Calculated properties

PBEsol gives neutral Ti_V in monoclinic SrTiVO5 (space group C2/c) (32-atom cell) a density of states within about 0.4 eV of the Fermi energy of 0.344 states/eV per atom, a near-E_F spin polarization of 52.81 % and a total magnetization of the cell of 2.958 μB.